First-principles data

At the SevenNet-0 (machine-learned potential) level, a (11-20) slab of ScInSe<sub>2</sub> (R3m, No. 160) (7.6 Å thick film) (remark: doubtful) shows a surface energy of 0.37 J/m2.
According to PET-MAD-S 1.6 (machine-learned potential), the (010) surface of Ti5Sb (Cmmm) (13.0 Å film) has a surface energy of 2.26 J/m2.
According to r2SCAN, the (110) surface of CrIr (P4/mmm) (16.8 Å film) (remark: doubtful: it includes the strain energy of another functional's geometry) has a surface energy of 2.58 J/m2.
According to r2SCAN, the (11-20) surface of In3GaPAs3 (P3m1) (8.4 Å film) has a surface energy of 0.52 J/m2.
According to PET-MAD-S 1.6 (machine-learned potential), a (110) slab of Ru<sub>4</sub>Pt<sub>3</sub> (I4/mmm, No. 139) (9.5 Å thick film) has a surface energy of 2.74 J/m2.
According to PET-MAD-S 1.6 (machine-learned potential), a (110) slab of MgIr<sub>4</sub> (I4/m, No. 87) (17.2 Å thick film) has a surface energy of 2.98 J/m2.
According to r2SCAN+D4, the (001) surface of Al (P4132) (5.2 Å film) has a surface energy of 1.08 J/m2. Experimentally, Al (Fm-3m) has a mean surface energy of 0.98 J/m² (solid-vapor surface).
At the HSE12s level, the (101) surface of Ca5Mg4Y (P4/mmm) (7.6 Å film) (remark: doubtful: it includes the strain energy of another functional's geometry) shows a surface energy of 0.66 J/m2.
At the PET-OMAD-S (machine-learned potential) level, a (110) slab of Ti<sub>3</sub>RuPd<sub>4</sub> (P4/mmm, No. 123) (11.2 Å thick film) shows a surface energy of 1.76 J/m2.
According to vdW-DF3-opt1, a (010) slab of Mg<sub>2</sub>Rh (Cmcm, No. 63) (13.6 Å thick film) (remark: doubtful: it includes the strain energy of another functional's geometry) has a surface energy of 1.32 J/m2.
According to HSE06, a (11-20) slab of Sc<sub>4</sub>IrCu<sub>2</sub>In (R-3m, No. 166) (7.0 Å thick film) (remark: doubtful: it includes the strain energy of another functional's geometry) has a surface energy of 1.35 J/m2.
According to r2SCAN+rVV10, a (001) slab of NiAuSn<sub>4</sub> (P2<sub>1</sub>/c, No. 14) (13.2 Å thick film) has a surface energy of 0.54 J/m2.
At the LDA level, a (001) slab of HfB<sub>12</sub> (Fm-3m, No. 225) (11.0 Å thick film) shows a surface energy of 4.10 J/m2.
According to mBEEF, the (110) surface of Y2ZnAl (Fm-3m) (12.6 Å film) (remark: doubtful: it includes the strain energy of another functional's geometry) has a surface energy of 1.15 J/m2.
According to HSE06, a (010) slab of Ca<sub>2</sub>NiCuSn<sub>4</sub> (Amm2, No. 38) (10.9 Å thick film) (remark: doubtful: it includes the strain energy of another functional's geometry) has a surface energy of 0.72 J/m2.
At the LDA level, a (110) slab of Ge<sub>2</sub>STe (P2<sub>1</sub>/m, No. 11) (16.4 Å thick film) (remark: doubtful: it includes the strain energy of another functional's geometry) shows a surface energy of 0.43 J/m2.